Calculated properties

We ran r2SCAN+rVV10 on monoclinic AgPbAlTe$_3$ [Cm, monoclinic] (remark: doubtful) and found that its hole effective mass (harmonic mean over directions) is 0.531 m₀.
When monoclinic LuSbI$_6$ [C2, monoclinic] is calculated with r2SCAN+D3(BJ), the hole effective mass (harmonic mean over directions) is 1.014 m₀.